## vacancy on the Ge site near the interface of SiO2 and relaxed Si0.25Ge0.75 (001), 4.7 Å into the Si0.25Ge0.75 from interface 2, at a site bonded to 3 Ge + 1 Si
HSE06 results
remark: one site in one model; one charge is only metastable; includes a wider rearrangement of the stack; not converged with the cell's size; this method missed its lab check
trap energy E_T − E_v in Si0.25Ge0.75 band-edge reference, vertical transition -3 → -4: 1.36 eV
reorganization energy in the final charge state, q = -3 → -4: 0.18 eV
trap energy E_T − E_v in Si0.25Ge0.75 band-edge reference, vertical transition -4 → -3: 1.07 eV
reorganization energy in the final charge state, q = -4 → -3: 0.11 eV
configuration coordinate displacement ΔQ for the -3/-4 transition: 3.3 amu^½ Å